## RbMgBi (P4/nmm)
AK13 results
computed band gap: 1.9 eV

## 3R delafossite YCuO2, -2% biaxial strain in the (11-20) plane
DD-RSH-CAM+SOC results
computed band gap: 4.7 eV
measured: unstrained YCuO2 (phase not stated): optical gap = 3.5 eV

## MgBeGe2P4 (I-4)
HSE results
computed smallest direct gap: 2.033 eV
hole mass (harmonic mean over directions): 0.297 m_e

## β-zinc molybdate, +1.5% uniaxial strain along [001]
LC-ωPBE results
computed smallest direct gap: 9.180 eV
energy relative to the unstrained cell: 1.517 meV/atom
uniaxial stress, positive in tension: 2.888 GPa
measured: unstrained ZnMoO4 (wolframite, P2/c): band gap = 3.22 eV

## calcite (calcium carbonate), +2.25% biaxial strain in the (10-10) plane
G0W0+BSE results
binding energy of the lowest direct exciton: 3.095 eV
energy of the lowest bright exciton: 7.137 eV
refractive index at 589 nm with excitons: 1.641
measured: unstrained CaCO3 (calcite, R-3c): refractive index = 1.601 (single crystal, at 589 nm, mean of principal indices)

## CaInSn4 (C2/m)
GGA-PBEsol results
density of states within about 0.4 eV of the Fermi level: 0.461 states/eV per atom
highest zone-centre vibration of the computed cell: 178.3 cm⁻¹

## SrGdO4 (Cm), on the lattice of SrLaO4
r²SCAN results
remark: doubtful: the cells may be in different spin or electronic states, so their differences needn't come from the stated change
lowest optical phonon at the zone centre (negative if imaginary): 95.87 cm⁻¹

## CaTlSeI (R3m)
rVV10 results
lowest optical phonon at the zone centre (negative if imaginary): 47.64 cm⁻¹

## Nb4InGeN2 (P-6m2)
r²SCAN results
volume: 15 Å³/atom

## CdZn2In2O6 (R3m), -3% biaxial strain in the (11-20) plane
GGA-PBEsol results
remark: without LO-TO splitting
highest zone-center phonon: 684 cm-1

## Cs4PI (C2/m)
r²SCAN results
volume: 57 Å³/atom

## ZnHfN2 (I-42d), +1.6% biaxial strain in the (001) plane
PET-MAD-S 1.6 (machine-learned potential) results
energy relative to the unstrained cell: 3.153 meV/atom
mean in-plane stress, positive in tension: 2.315 GPa

## Zr3S3SeTe2 (Cm)
r2SCAN+D3(BJ) results
shortest distance from Zr to its first shell of neighbours: 2.551 Å
longest distance from Zr to its first shell of neighbours: 2.949 Å

## In3AlAs2Sb2 (Cmm2), +0.5% uniaxial strain along [010]
HSE results
volume: 30 Å³/atom

## Pb3ZnSeTe3 (Pm)
GGA-PBEsol results
volume: 34 Å³/atom

## ordered GeS0.8Te0.2 (I-4m2)
HISS results
remark: doubtful: it relaxed to a cell whose proportions differ from the given one's by over 8%
density of states within about 0.2 eV of the Fermi level: 0.282 states/eV per atom